A surface Cu atom (bonded to 9 Cu, and to N of the adsorbate; 0.1 Å above the adsorbate-free surface's top heavy atom; one of 2 alike) beside the adsorbed product of the step N2H4 → NHNH2* + H* (N2H4 dissociates at a bond to H) on Cu(111) (clean surface) (at a coverage of 1.14/nm²) was studied in r2SCAN on r2SCAN+rVV10 geometries (remark: the product may have lower forms), where its ground-state Bader charge of Cu equals 0.17 e, its final-state Bader charge of Cu, including the core-hole charge equals 0.67 e and its initial-state ΔBE(Cu 2p3/2) range across like atoms (max − min) equals 0.12 eV.